| crystal | symmetry | system | method | remark | result | lab value |
|---|---|---|---|---|---|---|
| TiTaN2 | P3m1 | (0001) plane strained biaxially by +2.4% | rSCAN | - | density of states within about 0.2 eV of the Fermi level 0.632 states/eV per atom; mean Fermi velocity 3.092 10⁵ m/s | - |
| PrHg2 | P6/mmm | - | r2SCAN meta-GGA | not the ground state | lowest optical phonon at the zone centre (negative if imaginary) 48.61 cm⁻¹ | - |
| ordered HgS0.5Te0.5 | P3m1 | using the Cd2STe cell parameters | mBJ | - | calculated band gap 0.00 eV | - |
| ScNbB4 | Pmmm | - | MACE-MPA-0 (machine-learned potential) | - | shear modulus (Hill average) 201.1 GPa; Young's modulus (Hill average) 473.3 GPa | - |
| WO3 | P4/nmm | - | GW (G₀W₀@PBE) | - | calculated smallest direct gap 1.129 eV | WO3 (P21/c): smallest direct gap = 3.5 eV (direct optical gap, photoelectrochemical) |
| YSi2NbO8 | I-4 | - | SevenNet-0+D3(BJ) (machine-learned potential) | - | lowest optical phonon at the zone centre (negative if imaginary) 152.7 cm⁻¹ | - |
| 2H-GeC | - | - | DFT (PBE) | - | density 5.755 g/cm³; mean distance to the nearest neighbour 1.991 Å; lattice constant a 3.248 Å; lattice constant c 5.345 Å; mean distance from the Ge site to its 4 nearest neighbours 1.994 Å | - |
| ordered Ge0.75Sn0.25 | P-4m2 | (100) plane strained biaxially by -1% | MACE-MPA-0 (machine-learned potential) | - | volume 25.8 Å³/atom | - |